pristine (100) facet of Cu, ordered monolayer of the amine C6H7N (R-NH2 → RNH2*, R = phenyl), 2-molecule cell, 3.94 molecules/nm² by BEEF-vdW on rev-vdW-DF2 geometries (remark: this kind of calculation missed its lab check; such changes were mostly too negative; not every molecule is bonded to the surface) → work function change upon coating -1.06 eV
pristine (0001) facet of Ru, ordered monolayer of the phosphonic acid C6H6F9O3P (R-PO(OH)2 → RPO3H* + ½ H2, R = 1H,1H,2H,2H-perfluorohexyl), 1-molecule cell, 2.65 molecules/nm² by BEEF-vdW on rev-vdW-DF2 geometries (remark: this kind of calculation missed its lab check; such changes were mostly too negative) → work function change upon coating -1.21 eV
pristine (111) facet of Ag, ordered monolayer of the sulfonic acid C6H6O3S (R-SO3H → RSO3* + ½ H2, R = phenyl), 2-molecule cell, 3.97 molecules/nm² by rev-vdW-DF2 (remark: this kind of calculation missed its lab check; such changes were mostly too negative) → work function change upon coating -1.12 eV
bare rutile TiO2(110), ordered monolayer of C6H6O (R-OH → RO* + H*, R = phenyl, H* on a surface anion), 1-molecule cell, 2.61 molecules/nm² by BEEF-vdW on rev-vdW-DF2 geometries (remark: this kind of calculation missed its lab check; sensitive to the slab's thickness; such changes were mostly too negative) → work function shift relative to the uncoated surface, from the vacuum potential step in the absence of band bending -1.03 eV
bare (10-10)-oriented GaN surface, ordered monolayer of the carboxylic acid C11H5F17O2 (R-COOH → RCOO* + H*, R = 1H,1H,2H,2H-perfluorodecyl, H* on a surface anion), 1-molecule cell, 3.04 molecules/nm² by optB88-vdW on rev-vdW-DF2 geometries (remark: this kind of calculation missed its lab check; such changes were mostly too negative) → work function shift relative to the uncoated surface, from the vacuum potential step in the absence of band bending 0.11 eV
bare rutile GeO2(110), ordered monolayer of the phosphonic acid C4H11O3P (R-PO(OH)2 → RPO3H* + H*, R = butyl, H* on a surface anion), 3-molecule cell, 4.2 molecules/nm² by optB88-vdW on rev-vdW-DF2 geometries (remark: this kind of calculation missed its lab check; sensitive to the slab's thickness; such changes were mostly too negative; not every molecule is bonded to the surface; protons moved, so the layer isn't quite the equation's product) → work function shift relative to the uncoated surface, from the vacuum potential step in the absence of band bending -2.65 eV
bare (10-10)-oriented AlN surface, ordered monolayer of the alcohol C12H26O (R-OH → RO* + H*, R = dodecyl, H* on a surface anion), 2-molecule cell, 2.59 molecules/nm² by optB88-vdW on rev-vdW-DF2 geometries (remark: this kind of calculation missed its lab check; such changes were mostly too negative) → work function shift relative to the uncoated surface, from the vacuum potential step in the absence of band bending -0.26 eV
pristine (111) facet of Pt, ordered monolayer of the sulfonic acid C8H18O3S (R-SO3H → RSO3* + ½ H2, R = octyl), 2-molecule cell, 4.28 molecules/nm² by BEEF-vdW on rev-vdW-DF2 geometries (remark: this kind of calculation missed its lab check; such changes were mostly too negative; includes a rearrangement of the surface) → work function change upon coating -1.32 eV
hydroxylated rutile SnO2(110), with 4.7 terminal OH and 4.7 bridging OH per nm², ordered monolayer of the aminosilane C22H49NSi (O-H* + R-SiMe2(NMe2) → O-SiMe2R* + HNMe2, R = octadecyl), 1-molecule cell, 2.33 molecules/nm² by BEEF-vdW on rev-vdW-DF2 geometries (remark: this kind of calculation missed its lab check; sensitive to the slab's thickness; such changes were mostly too negative) → work function shift relative to the uncoated surface, from the vacuum potential step in the absence of band bending -0.21 eV
4H-SiC(0001), with one OH on each top Si atom, ordered monolayer of the aminosilane C14H16F17NSi (O-H* + R-SiMe2(NMe2) → O-SiMe2R* + HNMe2, R = 1H,1H,2H,2H-perfluorodecyl), 2.44 molecules per nm², 1 per cell by optB88-vdW on rev-vdW-DF2 geometries (remark: this kind of calculation missed its lab check; on the hexagonally stacked one of this polytype's two terraces; such changes were mostly too negative; the uncoated slab has two close forms, which differ in work function) → work function shift relative to the uncoated surface, from the vacuum potential step in the absence of band bending 0.47 eV
bare RuAl(110), ordered monolayer of the thiol C11H24S (R-SH → RS* + ½ H2, R = undecyl), 5.32 molecules per nm², 2 per cell by r2SCAN+rVV10 on rev-vdW-DF2 geometries (remark: this kind of calculation missed its lab check; r2SCAN+rVV10's magnetism here may be an artefact; such changes were mostly too negative) → work function change upon coating -1.46 eV
bare Ir(111), ordered monolayer of the alcohol C12H26O (R-OH → RO* + ½ H2, R = dodecyl), 4.49 molecules per nm², 2 per cell by r2SCAN+rVV10 on rev-vdW-DF2 geometries (remark: this kind of calculation missed its lab check; such changes were mostly too negative) → work function change upon coating -1.46 eV
bare (100)-oriented MgO surface, ordered monolayer of the sulfonic acid C6H6O3S (R-SO3H → RSO3* + H*, R = phenyl, H* on a surface anion), 2-molecule cell, 3.25 molecules/nm² by r2SCAN+rVV10 on rev-vdW-DF2 geometries (remark: this kind of calculation missed its lab check; such changes were mostly too negative) → work function shift relative to the uncoated surface, from the vacuum potential step in the absence of band bending -0.45 eV
α-quartz SiO2(10-10) with 7.6 vicinal silanols per nm², ordered monolayer of the silanetriol C10H7F17O3Si (O-H* + R-Si(OH)3 → O-Si(OH)2R* + H2O, R = 1H,1H,2H,2H-perfluorodecyl), 3.82 molecules per nm², 1 per cell by BEEF-vdW on rev-vdW-DF2 geometries (remark: this kind of calculation missed its lab check; such changes were mostly too negative; the silanes aren't cross-linked) → work function shift relative to the uncoated surface, from the vacuum potential step in the absence of band bending 2.08 eV
pristine (111) facet of Rh, ordered monolayer of the sulfonic acid C4H10O3S (R-SO3H → RSO3* + ½ H2, R = butyl), 1-molecule cell, 4.02 molecules/nm² by rev-vdW-DF2 (remark: this kind of calculation missed its lab check; such changes were mostly too negative) → work function change upon coating -2.70 eV
pristine (110) facet of Mo, ordered monolayer of the carboxylic acid C7H5F9O2 (R-COOH → RCOO* + ½ H2, R = 1H,1H,2H,2H-perfluorohexyl), 1-molecule cell, 2.86 molecules/nm² by optB88-vdW on rev-vdW-DF2 geometries (remark: this kind of calculation missed its lab check; such changes were mostly too negative; noisy by about 0.05 eV; a carboxylate has bent over, and binds through its carbon too) → work function change upon coating 0.71 eV
pristine (111) facet of Ni, ordered monolayer of the phosphonic acid C11H26NO3P (R-PO(OH)2 → RPO3H* + ½ H2, R = 11-aminoundecyl), 1-molecule cell, 3.21 molecules/nm² by BEEF-vdW on rev-vdW-DF2 geometries (remark: this kind of calculation missed its lab check; such changes were mostly too negative) → work function change upon coating -1.34 eV
clean wurtzite ZnO(10-10), ordered monolayer of the carboxylic acid C13H10O2 (R-COOH → RCOO* + H*, R = biphenyl-4-yl, H* on a surface anion), 2-molecule cell, 2.39 molecules/nm² by rev-vdW-DF2 (remark: this kind of calculation missed its lab check; such changes were mostly too negative) → work function shift relative to the uncoated surface, from the vacuum potential step in the absence of band bending -0.89 eV
pristine (0001) facet of Co, ordered monolayer of the thiol C18H38S (R-SH → RS* + ½ H2, R = octadecyl), 1-molecule cell, 4.76 molecules/nm² by optB88-vdW on rev-vdW-DF2 geometries (remark: this kind of calculation missed its lab check; such changes were mostly too negative; noisy by about 0.05 eV) → work function change upon coating -1.82 eV
bare tetragonal SrTiO3(001), TiO2-ended, ordered monolayer of the phosphonic acid C8H19O3P (R-PO(OH)2 → RPO3H* + H*, R = octyl, H* on a surface anion), 2.2 molecules per nm², 2 per cell by BEEF-vdW on rev-vdW-DF2 geometries (remark: this kind of calculation missed its lab check; such changes were mostly too negative) → work function shift relative to the uncoated surface, from the vacuum potential step in the absence of band bending -0.61 eV
OH-terminated α-Al2O3(0001) with a bridging OH density of 15.3 nm⁻², ordered monolayer of the aminosilane C15H36N2Si (O-H* + R-SiMe2(NMe2) → O-SiMe2R* + HNMe2, R = 11-aminoundecyl), 2-molecule cell, 2.04 molecules/nm² by BEEF-vdW on rev-vdW-DF2 geometries (remark: this kind of calculation missed its lab check; such changes were mostly too negative) → work function shift relative to the uncoated surface, from the vacuum potential step in the absence of band bending 0.11 eV
pristine m-ZrO2(001), ordered monolayer of the sulfonic acid C12H26O3S (R-SO3H → RSO3* + H*, R = dodecyl, H* on a surface anion), 1-molecule cell, 3.73 molecules/nm² by BEEF-vdW on rev-vdW-DF2 geometries (remark: this kind of calculation missed its lab check; such changes were mostly too negative; the surface may rebuild to a lower form) → work function shift relative to the uncoated surface, from the vacuum potential step in the absence of band bending -0.88 eV
pristine (111) facet of Pd, ordered monolayer of the amine C4H11N (R-NH2 → RNH2*, R = butyl), 1-molecule cell, 5.09 molecules/nm² by r2SCAN+rVV10 on rev-vdW-DF2 geometries (remark: this kind of calculation missed its lab check; r2SCAN+rVV10's magnetism here may be an artefact; such changes were mostly too negative) → work function change upon coating -3.18 eV
pristine (110) facet of W, ordered monolayer of the phosphonic acid C18H39O3P (R-PO(OH)2 → RPO3H* + ½ H2, R = octadecyl), 1-molecule cell, 4.72 molecules/nm² by r2SCAN+rVV10 on rev-vdW-DF2 geometries (remark: this kind of calculation missed its lab check; such changes were mostly too negative) → work function change upon coating -3.25 eV